- defect chalcopyrite CdAl2Te4 (I-4): derived from a search for surface states (r2SCAN+rVV10) (remark: may differ on a face or cut of like energy) semi-local surface gap normalised to the bulk value, E<sub>g</sub>,surf/E<sub>g</sub>,bulk 70 %
- UB<sub>2</sub>O<sub>6</sub> (C2/c): r2SCAN+rVV10 magnetic moment per atom 0.00 μB per atom
- Sr<sub>2</sub>CoAlO<sub>6</sub> (strontium cobalt aluminum oxide) (Fm-3m): r²SCAN magnetic moment per atom 0.20 μB per atom
- Ca<sub>3</sub>Y<sub>7</sub>Ge<sub>6</sub> (calcium yttrium germanide) (P312): r²SCAN magnetic moment per atom 0.05 μB per atom
- Ti2AuN (P63/mmc): r²SCAN magnetic moment per atom 0.00 μB per atom
- Cs<sub>4</sub>Rb<sub>2</sub>MgV<sub>2</sub>O<sub>8</sub>Te (P-3m1): r²SCAN calculated lowest direct bandgap 2.22 eV
- AuTiRuO<sub>6</sub> (gold titanium ruthenium oxide) (P2/m): r²SCAN density 7.44 g/cm3, cohesive energy (E<sub>coh</sub>) 4.91 eV atom⁻¹, density of states at the Fermi level 0.267 per eV per atom
- intermetallic CsPtGa<sub>2</sub> (R-3m): r2SCAN+rVV10 calculated energy gap 0.00 eV
- Cu<sub>2</sub>CdAl<sub>3</sub>PS<sub>5</sub> (P-4): the study of doping limits (r2SCAN, against HSE06's band edges) p-type dopability limit above the valence band edge 1.12 eV, n-type doping limit (E<sub>CBM</sub> − E<sub>F</sub>) 1.08 eV, lower of the n-type and p-type doping limits 1.08 eV
- Ca3TeSeS (P3m1): r2SCAN+rVV10 magnetic moment per atom 0.00 μB per atom
- Ti5Fe2Ru8Sn2Si3 (C2/m): mBJ calculated Tran–Blaha modified Becke–Johnson (TB-mBJ) electronic band gap 0.28 eV
- Ni<sub>2</sub>V<sub>2</sub>O<sub>7</sub> (nickel vanadium oxide) (P2<sub>1</sub>/c): r2SCAN+rVV10 maximum magnetic moment on an individual atom 1.61 μ_B, magnetization 0.00 T, min(E<sub>non</sub>-FM) − E<sub>FM</sub> -7 meV per magnetic atom
- Ca<sub>2</sub>In<sub>2</sub>O<sub>5</sub> (calcium indium oxide) (Cc): r²SCAN mean atomic volume 14.4 Å3/atom
- InBO<sub>2</sub> (R-3): r²SCAN E<sub>form</sub> -1.92 eV atom⁻¹
- Ac<sub>4</sub>GaN<sub>5</sub> (actinium gallium nitride) (Cmc2<sub>1</sub>), (100) face, against: water: HSE06, as a correction to r2SCAN+rVV10 (remark: about 0.8 eV more on a face of like energy) HSE06 ionisation potential (IP) 2.68 eV, HSE06 electron affinity 1.14 eV
- Zn2Ga2O5 (R3m), (11-26) surface: r²SCAN E<sub>surf</sub> 1.27 J m⁻²
- TlInTeO6 (P321): r2SCAN+rVV10 mean atomic volume 12.8 Å3/atom
- HgCd<sub>3</sub>O<sub>4</sub> (mercury cadmium oxide) (Pmn2<sub>1</sub>): HSE06 calculated energy gap 0.60 eV
- BaPbHf<sub>2</sub>O<sub>6</sub> (barium lead hafnium oxide) (Fm-3m), (110) face: r²SCAN E<sub>surf</sub> 1.32 J m⁻²
- InAlSe2 (C2/c): derived from HSE06, and from the study of doping limits (r2SCAN, against HSE06's band edges) doping-limit window width 0.51 eV
- Pd<sub>3</sub>Te<sub>2</sub> (palladium telluride) (I4<sub>1</sub>32): r²SCAN compression modulus 95 GPa
- Sr<sub>3</sub>CaZrO<sub>6</sub> (strontium calcium zirconium oxide) (R-3c): r²SCAN magnetic moment per atom 0.00 μB per atom
- LaC9 (P6/mmm): r2SCAN+rVV10 magnetic moment per atom 0.00 μB per atom
- CaMg<sub>7</sub>Si<sub>8</sub>As<sub>16</sub> (P1): r²SCAN E<sub>form</sub> -0.43 eV atom⁻¹